Simulation summary

According to ωB97X-D3(BJ), gaseous PCl2 (name: phosphorus dichloride) has a P-Cl distance (center to ligand) of 2.029 Å and a Cl-P-Cl angle of 102 degrees.